Computed values

Al1 B3 P4 in Cm, -0.8% biaxial strain in the (010) plane by PBEsol -> strain-induced change in total energy 1.921 meV atom⁻¹, average in-plane stress (tensile positive) -2.829 GPa
VMo2 in I4/mmm by HISS -> min. optical phonon freq. at Γ (imag. as negative) 200.4 cm-1
Ga2 N1 Sb1 in Pmc2₁, at 2 GPa by r2SCAN (remark: without LO-TO splitting) -> highest phonon wavenumber at q = 0 (without LO–TO splitting) 578 cm-1
Y2ScInN4 in P4/mmm, +3% biaxial strain in the (001) plane by r²SCAN+D3(BJ) -> mean atomic volume 13.9 Å3/atom
Fe1 In2 Si1 in P6₃/mmc by PBEsol -> transverse elastic wave velocity in the polycrystal 1.741 km s⁻¹, Debye characteristic temperature from elastic data 223.9 K
Ni1 Ta1 in P4/nmm by r2SCAN -> min. optical phonon freq. at Γ (imag. as negative) 142.1 cm-1
C2 Hf1 in P6/mmm by rev-vdW-DF2 -> DOS within ~0.2 eV of EF 0.278 states/eV per atom, avg. Fermi velocity vF 8.744 10⁵ m/s
Cd1 S1 Se5 Zn5 in Cm by LDA -> hole effective mass (harmonic mean over directions) 0.265 m_e
Ru1 Ti3 in Immm by r2SCAN -> lattice constant a 3.100 Å, cell parameter along the b axis 4.484 Å, unit-cell edge length c 9.023 Å, mass density 6.480 g cm⁻³, average nearest-neighbor distance ⟨dNN⟩ 2.612 Å, shortest Ru nearest-neighbor distance 2.575 Å
C4 Cu1 Ga1 N4 in P4̄3m, +1.5% uniaxial strain along [111] by PET-OMat-S (machine-learned potential) -> strain-induced change in total energy 0.268 meV atom⁻¹, longitudinal stress in uniaxial tension (+) or compression (−) 0.353 GPa
Ge1 Si2 in P3m1, +1.2% uniaxial strain along [0001] by HSE06 -> theoretical band-gap energy 1.10 eV
CoNi2Ga in P4/mmm, -3% uniaxial strain along [001] by PBEsol+SOC -> DOS within ~0.2 eV of EF 1.268 states/eV per atom, maximum spin magnetic moment on a single atom 1.364 μB, highest atom-resolved orbital moment mL in absolute value 0.110 μB
Pd₂Si (palladium silicide) in I4/mmm by LDA -> E_f -0.57 eV atom⁻¹ [lab value: Pd2Si (P-62m): formation enthalpy -0.8297 eV/atom]
Ru2 V1 Zr1 in P4/mmm by r2SCAN (remark: doubtful) -> direction-averaged ωp 4.307 eV, basal-plane Drude plasma energy ħω_p 4.205 eV, c-axis Drude plasma frequency 4.504 eV
As1 In2 N1 in P3m1, -1.5% biaxial strain in the (10-10) plane by HSE06 -> DOS within ~0.2 eV of EF 0.107 states/eV per atom
GaAl2N3 in Imm2, +2% biaxial strain in the (001) plane by PET-MAD-S 1.6+D3(BJ) (machine-learned potential) -> direction-averaged lattice contribution to the thermal conductivity at 300 K 100.9 W/m-K, direction-averaged lattice contribution to the thermal conductivity at 300 K with every element isotopically pure 105.8 W/m-K
Cs2HfBr2I4 in C2/m by PET-OMat-S (machine-learned potential) -> mean atomic volume 45.8 Å3/atom
2H-silicon carbide in P6₃mc, -1.2% uniaxial strain along [1-100] by GW (G0W0 from HSE06) -> theoretical band-gap energy 3.41 eV [lab value: unstrained SiC (2H, P63mc): band gap 3.2 eV]
Ir2 Ru1 W1 in Cmcm by PBEsol -> bulk modulus K 376 GPa
Ba2 O8 Sn3 in C2/m, -1.5% biaxial strain in the (001) plane by r²SCAN+D3(BJ)-ATM -> theoretical band-gap energy 2.93 eV
Hf1 In2 Mg1 O6 in R3 by r2SCAN -> E_f -2.60 eV atom⁻¹
C1 Ge3 Pb3 Sn1 in P3m1 by HSE06 -> mean atomic volume 27.3 Å3/atom
Al1 Ga3 Ge4 Pt4 in P4̄3m by CHGNet 0.3.0 (machine-learned potential) (remark: without LO-TO splitting) -> highest phonon wavenumber at q = 0 (without LO–TO splitting) 167 cm-1
Nb1 Ti2 in Cmcm by OFR2 -> theoretical band-gap energy 0.00 eV [lab value: Nb1 Ti2 (phase not stated): band gap 0 eV (a metal, no gap)]
Ag1 Au1 Pd3 Sn1 in Pm by OFR2 -> DOS within ~0.4 eV of EF 0.309 states/eV per atom
Hf1 Nb2 O4 in I4₁/amd by HSE06 -> theoretical band-gap energy 0.00 eV
Ga1 Mn2 Si1 in P4/mmm, on the lattice of Mn2AlSi by r2SCAN -> theoretical band-gap energy 0.00 eV
Ir1 Sr1 Zn2 in R3m, -1.5% biaxial strain in the (0001) plane by SG4 -> min. optical phonon freq. at Γ (imag. as negative) 68.38 cm-1
CuHg2BS4 in I-4, +0.75% uniaxial strain along [100] by PBEsol -> min. optical phonon freq. at Γ (imag. as negative) 34.50 cm-1
Ag1 Ga1 Sc1 in P6̄m2, -0.75% uniaxial strain along [1-100] by HSE06 (remark: without LO-TO splitting) -> highest phonon wavenumber at q = 0 (without LO–TO splitting) 216 cm-1
Cd4MgSeTe4 in I-4m2 by LDA -> E_f -0.48 eV atom⁻¹
Cl6 K2 Rb1 Sc1 in R3̄, +0.5% uniaxial strain along [11-20] by MACE-MPA-0 (machine-learned potential) -> strain-induced change in total energy 0.047 meV atom⁻¹, longitudinal stress in uniaxial tension (+) or compression (−) 0.090 GPa